Simulation summary

BiInTe₃ in R3̄m, No. 166 by HSE06 hybrid DFT => computed band-gap energy 0.45 eV
Na₂Sb₂Sn in I4̄2d, No. 122 by r2SCAN meta-GGA => computed band-gap energy 0.99 eV
SeTl₇ in P4/mmm, No. 123 by r2SCAN meta-GGA => computed band-gap energy 0.00 eV
K2CaTiO4 in I-4 by HSE06 hybrid DFT => computed band-gap energy 5.31 eV